Calculated properties

α-cristobalite SiO2(101) with 4.9 single silanols per nm², band of the rock of CH3 bonded to N (mixed with the antisymmetric deformation of CH3 bonded to N; the highest in wavenumber of 3 such; 3 modes per cell) at the reacting site after the step Ge-O-H* + Hf(NMe2)4 → Ge-O-Hf(NMe2)3* + HNMe2 (earlier: GeCl4 binds at O-H and loses Cl as HCl, then H2O replaces the grafted group's Cl with OH, releasing HCl (three times)), 1.6 nm² cell by PBEsol (remark: not checked against measurements; the product may have lower forms; rough, from few k-points) => infrared intensity (per cell, summed over both in-plane directions) 130 km/mol